First-principles data

Task: estimate the r²SCAN result for NiCoGe (space group No. 62).
Answer: nearest neighbours (Co–Ge) 2.34 Å and nearest neighbours (Ni–Ge) 2.41 Å